r²SCAN run on Pb3Te2I2 (space group R-3m, #166) finished: electronic permittivity by r2SCAN = 11.15
r2SCAN+rVV10 run on BaHgGeSe4 (space group Ama2, #40) finished: net moment = 0.00 μB/atom
HSE run on CdBrF (space group R-3m) finished: computed band gap = 3.71 eV
HSE run on MgGa3N3 (space group P3m1, #156) finished: volume = 11.6 Å³/atom
r2SCAN+rVV10 run on grumiplucite (Bi2HgS4) (space group C2/m) finished: energy of formation = -0.40 eV/atom
PET-MAD, harmonic (on a structure that the potential relaxed and DFT didn't) run on LaPt3Cu2 (space group P6/mmm, #191), element: La finished: lowest optical phonon at Γ (negative if imaginary) by a learned potential = 37 cm⁻¹, highest phonon at Γ without the LO shift by a learned potential = 266 cm⁻¹, lowest phonon among the waves that double the cell (negative if imaginary) by a learned potential = -8 cm⁻¹, most imaginary phonon (negative, or 0 if there is none) by a learned potential = -8 cm⁻¹, top of the phonon spectrum by a learned potential = 275 cm⁻¹
r2SCAN+rVV10 run on K3BP2 (space group Immm, #71) finished: density = 1.82 g/cm³, energy above competing phases = 17 meV/atom, cohesive energy = 3.22 eV/atom; vs experimental value: K3BP2 (monoclinic): density = 1.802 g/cm³ (single crystal, X-ray density)
HSE run on ThNI (space group P4/nmm, #129) finished: net moment = 0.00 μB/atom
r2SCAN, static, by perturbation theory run on KH2PO4 (space group Fdd2) finished: powder-averaged static d = 0.35 pm/V, largest static d for like polarisations = 0.57 pm/V
optB86b-vdW run on Ta2Te (space group P4/nmm, #129) finished: net moment = 0.00 μB/atom
r2SCAN, from the Fermi surface run on NaMnZnGe2 (space group P4/nmm, #129) finished: mean plasma frequency = 4.46 eV
HSE06+D3 run on SnICl (space group Pnma, #62) finished: computed least direct gap = 3.11 eV, density = 5.22 g/cm³, energy above competing phases = -19 meV/atom